First-principles data

r²SCAN gives Y3Rh2Ag in P4/mmm a states at the Fermi level per eV per atom of its element (Y 4d) of 0.56, a states at the Fermi level per eV per atom of its element (Rh 4d) of 0.45 and a states at the Fermi level per eV per atom of its element (Ag 4d) of 0.058.
r2SCAN + spin-orbit coupling gives Ni₂FeS₄ in Fd3̄m an orbital moments (spins along a, Ni) of 0.045 μB and an orbital moments (spins along a, Fe) of 0.037 μB.
r²SCAN predicts that Sc₃Pt₅ in Cmmm has an absorption of a small sphere in water (400 to 700 nm) of 15 μm²/μm³ and an absorption of a small sphere in water (700 to 1350 nm) of 4.9 μm²/μm³.
r2SCAN+rVV10 predicts that C6H8Cl2N2Pt in P2/c has a mean Bader charge (N) of -1.08 e, a mean Bader charge (H) of 0.26 e, a mean Bader charge (Pt) of 0.66 e, a mean Bader charge (C) of 0.10 e and a mean Bader charge (Cl) of -0.58 e.